DFT results

Compound, Symmetry, Method, Bulk modulus [GPa]
Ni6RhCo, P4/mmm, MACE-MPA-0 (machine-learned potential), 217
CaHfN₂, No. 129, PBEsol, 128